Simulation summary

Formula	Space group	Case	Theory	Magnetic moment per atom [μ_B/atom]
Rh2CoBi	I4/mmm	spins up-up-down	HSE12s	0.21
Fe2InSi	No. 123	-	WC	0.35
Y5CoPd4	No. 123	on the lattice of Y5CoAg4	DFT (PBEsol)	0.07
potassium hypomanganate (K3MnO4)	No. 121	-	PBEsol+SOC	0.25
CrV2CN2	No. 69	+1% biaxial strain in the (001) plane	HSE06 hybrid DFT	0.16
GdOCl	P4/nmm	+3% uniaxial strain along [001], other dimensions held	GAM	2.33
Ce2CuRuSi2	No. 115	-	mBEEF	0.49
MnFe2B4	No. 71	-	DFT (PBEsol)	0.54